Calculations on a restructured form of adsorbate-free C54-TiSi₂(001) after adsorbing 3.8 O per nm² (1.57 nm² cell) with r2SCAN+rVV10 (remark: a rebuilt layer, which a real surface needn't reach; from a provisional projection) yield a mean ICOHP of the intact back bonds to Si, Ti before the modification (surface Si bonded to 1 O of the added atoms) of -2.86 eV and a mean ICOHP of the intact back bonds to Si, Ti after the modification (surface Si bonded to 1 O of the added atoms) of -2.92 eV.